Simulation summary

formula & case & theory & result \\
\hline
gaseous HfBr(NMe2)3 & name: bromotris(dimethylamido)hafnium & ωB97M-V//ωB97X-D3(BJ) & ΔE_relax (cation, neutral geometry → cation geometry) -0.68 eV \\
gaseous SiEt2 & name: diethylsilicon & ωB97M-V//ωB97X-D3(BJ) & ΔE_relax (cation, neutral geometry → cation geometry) -0.45 eV; energy change on structural relaxation of the anion after vertical electron attachment -0.11 eV \\
gaseous MoCl(CO)5 & name: pentacarbonylchloromolybdenum & ωB97M-V//ωB97X-D3(BJ) & ΔE_relax (cation, neutral geometry → cation geometry) -0.43 eV; energy change on structural relaxation of the anion after vertical electron attachment -0.29 eV \\
gaseous TaF3 & name: tantalum trifluoride & ωB97M-V//ωB97X-D3(BJ) & ΔE_relax (cation, neutral geometry → cation geometry) -0.11 eV; energy change on structural relaxation of the anion after vertical electron attachment -0.42 eV \\
gaseous CoCl(CO)2 & name: dicarbonylchlorocobalt & ωB97M-V//ωB97X-D3(BJ) & ΔE_relax (cation, neutral geometry → cation geometry) -0.50 eV \\
gaseous TiF4(PMe3) & name: tetrafluoro(trimethylphosphine)titanium & ωB97M-V//ωB97X-D3(BJ) & energy change on geometry relaxation after vertical ionization of the neutral (cation breaks into loosely associated fragments) -1.79 eV; energy change on structural relaxation of the anion after vertical electron attachment -0.84 eV \\
gaseous HfF4(thf) & name: tetrafluoro(tetrahydrofuran)hafnium & ωB97M-V//ωB97X-D3(BJ) & energy change on geometry relaxation after vertical ionization of the neutral (cation breaks into loosely associated fragments) -1.03 eV \\
gaseous Ni(dmap) & name: (1-dimethylamino-2-propoxo)nickel & ωB97M-V//ωB97X-D3(BJ) & ΔE_relax (cation, neutral geometry → cation geometry) -0.22 eV \\